First-principles data

We ran r2SCAN on MgHgZnSe3 (space group P3m1) ((11-20) plane strained biaxially by -3%) and found that its lowest optical phonon frequency at Γ (imaginary shown as negative) is 25.24 cm^-1.
When Mo2RuNi (space group P4/mmm) is calculated with r2SCAN+rVV10, the density of electronic states g(E) within roughly 0.2 eV on either side of the Fermi level is 0.591 states/eV per atom and the mean Fermi velocity ⟨v_F⟩ is 5.389 10⁵ m/s.
When Cd5SeTe4 (space group I-4) is calculated with PBEsol, the Debye characteristic temperature from elastic data is 164.2 K.
We ran PBEsol on In5PAs4 (space group I-4m2) ((001) plane strained biaxially by +2.4%) (remark: without LO-TO splitting) and found that its highest optical phonon frequency at Γ is 287 cm^-1.
When LuRhH6 (space group R-3m) is calculated with r2SCAN, the atomic volume is 7.9 Å³ per atom.
When MnRu2Sb (space group R-3m) is calculated with PBEsol, the atomic volume is 14.6 Å³ per atom.
When La2TeSeH2 (space group P-6m2) is calculated with PET-OMat-S (machine-learned potential), the elastic modulus C44 is 43.46 GPa, the VRH Poisson's ratio is 0.232, the longitudinal acoustic velocity (polycrystalline average) is 4.327 km/s, the aggregate shear-wave velocity V_S is 2.556 km/s and the Debye characteristic temperature from elastic data is 303.5 K.
We ran PET-MAD-S 1.6 (machine-learned potential) on YNbGe (space group P4/nmm) (remark: doubtful: the cell is unstable against strain in DFT) and found that its bulk modulus B_0 is 83 GPa.